| compound | case | theory | remark | change in s-orbital occupation in the atomic sphere relative to the same atom in the defect-free structure |
|---|---|---|---|---|
| reduced-density amorphous InGaZnO₄ (ρ = 4.75 g cm⁻³) | In atom (with a share of the trapped electrons; neighbours O at 2.20, 2.22 and 2.22 Å; nearest metal In at 3.24 Å; 2.84 Å from the defect) at interstitial H (charge -1; as a hydroxyl; nearest metals Zn at 2.6 Å, In at 2.8 Å, In at 2.8 Å, Zn at 2.9 Å and Zn at 3.1 Å) | r2SCAN | a learned potential made the glass; it may ionize in a larger cell; metals trap two of the electrons, and in HSE06 such forms are almost never as stable as charge +1 | 0.25 |